Simulation summary

[r²SCAN+rVV10] perovskite compound PrScO3, stress-free, space group Pnma (remark: not checked against measurements): CN_eff(Sc) = 6, maximum scandium offset with respect to its site in the ideal structure = 0.00 angstrom, maximum oxygen offset with respect to its site in the ideal structure = 0.61 angstrom
[r²SCAN+rVV10] tetragonal P42/nmc HfO2 with Sc and Ta substituting 3.12% and 3.12% of the cations, respectively, stress-free, one quasi-random Hf30ScTaO64 cell: CN_eff(Sc) = 6.3, mean bond length around Sc = 2.157 angstrom, CN_eff(Hf) = 6.6, mean bond length around Hf = 2.135 angstrom, CN_eff(Ta) = 5.2, mean bond length around Ta = 1.978 angstrom
[r²SCAN+rVV10] antipolar orthorhombic Hf0.5Zr0.5O2 (space group Pbca) in which lanthanum and scandium substitute for 6.25% and 6.25% of the cations, respectively, and 3.12% of the oxygen sites are left empty to compensate, stress-free, one quasi-random Hf14Zr14La2Sc2O62 cell: CN_eff(Sc) = 6.8, mean bond length around Sc = 2.163 angstrom, CN_eff(O) = 3.3, mean bond length around O = 2.139 angstrom
[r²SCAN+rVV10] tetragonal P42/nmc ZrO2 with Sc and V substituting 9.38% and 9.38% of the cations, respectively, stress-free, one quasi-random Zr26Sc3V3O64 cell: CN_eff(Sc) = 6.4, mean bond length around Sc = 2.148 angstrom, CN_eff(Zr) = 6.4, mean bond length around Zr = 2.138 angstrom, CN_eff(V) = 4.0, mean bond length around V = 1.748 angstrom
[r²SCAN+rVV10] Sc,F-codoped polar orthorhombic ZrO2 (Pca2₁) with Sc on 3.12% of cation sites and F on 1.56% of anion sites, stress-free, one quasi-random Zr31ScO63F cell: CN_eff(Sc) = 6.9, mean bond length around Sc = 2.149 angstrom, CN_eff(Zr) = 6.7, mean bond length around Zr = 2.146 angstrom, CN_eff(O) = 3.4, mean bond length around O = 2.144 angstrom
[r²SCAN+rVV10] Sc/Nb co-substituted Pca2₁ ZrO2 (Sc on 3.12% of cation sites, Nb on 3.12% of cation sites), stress-free, one quasi-random Zr30ScNbO64 cell: CN_eff(Sc) = 6.7, mean bond length around Sc = 2.164 angstrom, CN_eff(Zr) = 6.7, mean bond length around Zr = 2.145 angstrom, CN_eff(Nb) = 6.4, mean bond length around Nb = 2.043 angstrom
[r²SCAN+rVV10] perovskite LaScO3, (110) film at 0% biaxial strain, space group P-1 (remark: not checked against measurements): CN_eff(Sc) = 6, maximum scandium offset with respect to its site in the ideal structure = 0.00 angstrom, maximum oxygen offset with respect to its site in the ideal structure = 0.58 angstrom
[r²SCAN+rVV10] vacancy-compensated Sc-doped HfO2 (monoclinic, P21/c) with 12.5% Sc on cation sites and 3.12% vacancies on O sites, clamped to the polar phase's (001) plane at -2% biaxial strain, in its own lowest orientation, one quasi-random Hf28Sc4O62 cell: CN_eff(Sc) = 6.1, mean bond length around Sc = 2.098 angstrom, CN_eff(Hf) = 6.5, mean bond length around Hf = 2.100 angstrom, CN_eff(O) = 3.4, mean bond length around O = 2.100 angstrom